{"formula": "Cs3IO5", "sg": "Cmcm", "case": "Sr on Cs's site, site 8e at 0.27 0 0, in equilibrium with the phases into which the crystal would decompose", "xc": "r2SCAN with HSE06 band edges", "defect formation energy ΔHD,q (q = +1, EF = EV) [eV]": -1.22, "defect formation energy ΔHD,q (q = 0, EF = EV) [eV]": 1.56, "defect formation energy ΔHD,q (q = -1, EF = EV) [eV]": 4.68}